Calculated properties

Ba₈Sb₁₀O₂₇ [#146] | r²SCAN | shear modulus of elasticity: 14 GPa | Young's modulus: 39 GPa
UEr₄C₄ [#87] | r²SCAN | shear modulus of elasticity: 73 GPa | Young's modulus: 180 GPa
Sr₂SeS [#166] | r2SCAN+rVV10 | shear modulus of elasticity: 33 GPa | Young's modulus: 82 GPa
AuSiP [#160] | r2SCAN+rVV10 | shear modulus of elasticity: 43 GPa | Young's modulus: 111 GPa
TiLaN₂ [#59] | r²SCAN | shear modulus of elasticity: 86 GPa | Young's modulus: 221 GPa
Ga₄LaLi₂ [#166] | r2SCAN+D4 | shear modulus of elasticity: 47 GPa | Young's modulus: 111 GPa
MnLiP₂O₇ [#4] | r2SCAN+U | shear modulus of elasticity: 43 GPa | Young's modulus: 105 GPa
AlCuGeS₄ [#82] | r2SCAN+rVV10 | shear modulus of elasticity: 35 GPa | Young's modulus: 86 GPa
hexagonal Fe₇C₃ | r²SCAN | shear modulus of elasticity: 98 GPa | Young's modulus: 259 GPa
CoTa₄C₂ [#194] | r²SCAN | shear modulus of elasticity: 112 GPa | Young's modulus: 291 GPa
Al₂Sc₅O₂ [#74] | r²SCAN | shear modulus of elasticity: 51 GPa | Young's modulus: 129 GPa
CoFe₆Si [#166] | r²SCAN | shear modulus of elasticity: 75 GPa | Young's modulus: 197 GPa
Li4Co3Sn3Sb2O16 [Cm] | r2SCAN+U+rVV10 | shear modulus of elasticity: 69 GPa | Young's modulus: 176 GPa
Ti₄NiS₈ [#12] | r²SCAN | shear modulus of elasticity: 47 GPa | Young's modulus: 113 GPa
VAgOF₄ [#14] | r2SCAN+rVV10 | shear modulus of elasticity: 17 GPa | Young's modulus: 44 GPa
W₇V [#166] | r²SCAN | shear modulus of elasticity: 146 GPa | Young's modulus: 378 GPa